Computed values

non-crystalline SiO₂ with 4.1 surface OH groups per square nanometer, reaction OH* + PhSH → SPh* + H2O (PhSH = benzenethiol), A = 1.45 nm², P = 10 Pa | transition-state theory on ωB97M-V//r²SCAN+rVV10 (remark: r2SCAN+rVV10 missed its lab check on sticking probabilities; one patch of a glass that a learned potential made; the slab has a lower form) | E_a(from adsorbed state, 250 °C) in the Arrhenius rate law 1.94 eV | log k (base 10, k in s⁻¹) for the surface reaction from the adsorbed state at 250 °C -7.6 | common logarithm of the rate coefficient for the reverse process (per second) at 250 °C 0.8 | log10 of the probability of reaction per gas-surface collision at 250 °C -16.7